First-principles data

BEEF-vdW predicts that neutral V_Sr in Sr2Pd6BSi (C2/m, monoclinic) (30-atom supercell) has an electronic DOS in a window of about ±0.4 eV centered on the Fermi energy of 0.401 states/eV per atom.
DFT-HSE06 predicts that IrCo4Al5 (Cmmm) has a calculated Eg of 0.0 eV.